r²SCAN with spin–orbit coupling run on ScHCl2 [P6_3/mmc] finished: spin-orbit-induced spin splitting in the valence band = 0.00 meV, coefficient α of the SOC-induced valence-band spin splitting = 0.00 eV Å, energy separation of the spin-split conduction bands = 0.00 meV, linear spin-splitting coefficient of the conduction band = 0.00 eV Å
r²SCAN with spin–orbit coupling run on C14H19CrNO2S2 [P-1] finished: spin-orbit-induced spin splitting in the valence band = 0.00 meV, coefficient α of the SOC-induced valence-band spin splitting = 0.00 eV Å, energy separation of the spin-split conduction bands = 0.00 meV, linear spin-splitting coefficient of the conduction band = 0.00 eV Å
r²SCAN with spin–orbit coupling run on C4H3N3O4 [P21/c] finished: spin-orbit-induced spin splitting in the valence band = 0.00 meV, coefficient α of the SOC-induced valence-band spin splitting = 0.00 eV Å, energy separation of the spin-split conduction bands = 0.00 meV, linear spin-splitting coefficient of the conduction band = 0.00 eV Å
r²SCAN with spin–orbit coupling run on BaAs2S4 [P2_1/c] finished: spin-orbit-induced spin splitting in the valence band = 0.00 meV, coefficient α of the SOC-induced valence-band spin splitting = 0.00 eV Å, energy separation of the spin-split conduction bands = 0.00 meV, linear spin-splitting coefficient of the conduction band = 0.00 eV Å
r²SCAN with spin–orbit coupling run on C21H18O7 [P1] finished: spin-orbit-induced spin splitting in the valence band = 0.00 meV, energy separation of the spin-split conduction bands = 0.00 meV
r²SCAN with spin–orbit coupling run on Sr2PoBr2 [P-3m1] finished: spin-orbit-induced spin splitting in the valence band = 0.00 meV, coefficient α of the SOC-induced valence-band spin splitting = 0.00 eV Å, energy separation of the spin-split conduction bands = 0.00 meV, linear spin-splitting coefficient of the conduction band = 0.00 eV Å
r²SCAN with spin–orbit coupling run on MgSO3 [P2_1/c] finished: spin-orbit-induced spin splitting in the valence band = 0.00 meV, coefficient α of the SOC-induced valence-band spin splitting = 0.00 eV Å, energy separation of the spin-split conduction bands = 0.00 meV, linear spin-splitting coefficient of the conduction band = 0.00 eV Å
r²SCAN with spin–orbit coupling run on Li3CrO4Cl [P4/nmm] finished: spin-orbit-induced spin splitting in the valence band = 0.00 meV, coefficient α of the SOC-induced valence-band spin splitting = 0.00 eV Å, energy separation of the spin-split conduction bands = 0.00 meV, linear spin-splitting coefficient of the conduction band = 0.00 eV Å
r²SCAN with spin–orbit coupling run on Suzuki-type Li6MgBr8 finished: spin-orbit-induced spin splitting in the valence band = 0.00 meV, coefficient α of the SOC-induced valence-band spin splitting = 0.00 eV Å, energy separation of the spin-split conduction bands = 0.00 meV, linear spin-splitting coefficient of the conduction band = 0.00 eV Å
r²SCAN with spin–orbit coupling run on BiCdSe2Br [C2/m] finished: spin-orbit-induced spin splitting in the valence band = 0.00 meV, coefficient α of the SOC-induced valence-band spin splitting = 0.00 eV Å, energy separation of the spin-split conduction bands = 0.00 meV, linear spin-splitting coefficient of the conduction band = 0.00 eV Å
r²SCAN with spin–orbit coupling run on C18H13ClN2O [P-1] finished: spin-orbit-induced spin splitting in the valence band = 0.00 meV, coefficient α of the SOC-induced valence-band spin splitting = 0.00 eV Å, energy separation of the spin-split conduction bands = 0.00 meV, linear spin-splitting coefficient of the conduction band = 0.00 eV Å
r²SCAN with spin–orbit coupling run on C8H11N7O5 [P-1] finished: spin-orbit-induced spin splitting in the valence band = 0.00 meV, coefficient α of the SOC-induced valence-band spin splitting = 0.00 eV Å, energy separation of the spin-split conduction bands = 0.00 meV, linear spin-splitting coefficient of the conduction band = 0.00 eV Å